First-principles data

Calculations on V2Fe4ZnGe (P4/mmm, No. 123) with r2SCAN yield a computed band gap of 0.00 eV.

With HSE06, we obtain for NaMgBi (P4/nmm, No. 129) a computed band gap of 0.75 eV.